{"formula": "trigonal calcium tin tungsten oxide CaSnWO6", "sg": "P-31c, #163", "xc": "r2SCAN", "elastic constant (C11) [GPa]": 246, "elastic constant (C12) [GPa]": 125, "elastic constant (C13) [GPa]": 58.6, "elastic constant (C33) [GPa]": 105, "elastic constant (C44) [GPa]": 43.2, "elastic constant (C15) [GPa]": 12.2}
{"formula": "γ-O2Se", "xc": "r2SCAN+SOC", "valence spin splitting [meV]": 5, "conduction spin splitting [meV]": 10}
{"formula": "monoclinic holmium molybdenum silicide Ho2Mo3Si4", "sg": "P21/c, #14", "xc": "r2SCAN", "energy of formation [eV per atom]": -0.71}
{"formula": "tetragonal strontium selenide SrSe3", "sg": "P-421m, #113", "xc": "r2SCAN+rVV10", "energy of formation [eV per atom]": -1.16}
{"formula": "Rb3MoN3", "sg": "Cmcm", "xc": "r2SCAN", "nearest neighbours (Mo–N) [Å]": 1.81, "nearest neighbours (Rb–N) [Å]": 2.93}
{"formula": "orthorhombic Ca-Au-Cd compound Ca5Au10Cd2", "sg": "Cmce, #64", "xc": "r2SCAN", "states at Fermi level with spin-orbit coupling [per eV per atom]": 0.25}
{"formula": "Ca2RhAu3Ga4", "sg": "P-4m2", "xc": "r2SCAN", "states at the Fermi level [per eV per atom]": 0.33}
{"formula": "tetragonal Sc-Mg-Pt compound ScMg4Pt15", "sg": "P4/mmm, #123", "xc": "r2SCAN", "reflectance (450 nm) [%]": 66, "reflectance (550 nm) [%]": 65, "reflectance (633 nm) [%]": 57, "reflectance (650 nm) [%]": 58}
{"formula": "triclinic C22H30N4O6", "sg": "P-1, #2", "xc": "r2SCAN+rVV10", "bulk modulus [GPa]": 13}
{"formula": "orthorhombic Ba-Mg-Zn-Al compound BaMgZnAl2", "sg": "Imm2, #44", "xc": "r2SCAN", "permittivity at 633 nm (ε1)": -1.8, "permittivity at 633 nm (ε2)": 24}
{"formula": "orthorhombic silver nickel fluoride AgNiF3", "sg": "Cmcm, #63", "xc": "r2SCAN+U", "electrons per atom (filled shells, Ag 4d)": 10, "band centre from the valence band top (filled shells, Ag 4d) [eV]": -0.66, "electrons per atom (filled shells, Ni 3d)": 8.2, "band centre from the valence band top (filled shells, Ni 3d) [eV]": -2.41, "electrons per atom (filled shells, F 2p)": 5.7, "band centre from the valence band top (filled shells, F 2p) [eV]": -3.84}
{"formula": "tetragonal Ni-In-Al compound Ni9InAl2", "sg": "P4/mmm, #123", "xc": "r2SCAN", "log moment slope with log volume": 1.12, "hydrostatic bulk modulus [GPa]": 191}